formula & system & method & in-plane strain perpendicular to the loading direction [%] \\
\hline
TaMoSeTe3 & sheet, +2% uniaxial strain in its plane, at right angles to a shortest lattice vector & DFT (r2SCAN) & -0.289 \\
WTe2 & sheet, +3% uniaxial strain in its plane, at right angles to a shortest lattice vector & DFT-PBEsol & -1.539 \\
GeSe & 2D slab, uniaxial strain of +2.4% parallel to the shortest primitive vector & DFT-PBEsol & -1.552 \\
W2S3Se & sheet, +2% uniaxial strain along a shortest lattice vector & DFT-PBE & -0.431 \\
BiSbTe3 & sheet, -0.75% uniaxial strain in its plane, at right angles to a shortest lattice vector & DFT-PBEsol & 0.197 \\
In4TeSeS2 & sheet, -2% uniaxial strain in its plane, at right angles to a shortest lattice vector & DFT (r2SCAN) & 0.596 \\
ordered In0.75Ga0.25Se & 2D slab, uniaxial ΔL/L_0 = +4.8% along the in-plane direction orthogonal to a shortest lattice vector & DFT-PBE & -1.042 \\
ReMoTe4 & 2D slab, uniaxial strain of +1.6% parallel to the shortest primitive vector & DFT-PBEsol & -0.632 \\
MoSeTe & 2D slab, uniaxial ΔL/L_0 = +1.2% along the in-plane direction orthogonal to a shortest lattice vector & DFT-PBE & -0.256 \\
PtSnS3Se & 2D slab, uniaxial strain of +1.5% parallel to the shortest primitive vector & DFT-PBE & -0.296 \\
ordered W0.5Mo0.5S1.5Se0.5 & 2D slab, uniaxial ΔL/L_0 = -1.6% along the in-plane direction orthogonal to a shortest lattice vector & DFT (r2SCAN) & 0.399 \\
Bi3AsSe6 & 2D slab, uniaxial strain of +2.4% parallel to the shortest primitive vector & DFT-PBE & -0.665 \\